Simulation summary

Within RPBE, Ru substituting for Ni at the Σ5 (310)[001] symmetric tilt grain boundary in CsCl-type NiAl (one solute atom per 0.78 nm²) (remark: not checked against measurements) is found to have a segregation energy from a substitutional site in bulk NiAl (negative if bound) (most stable site) of -0.30 eV.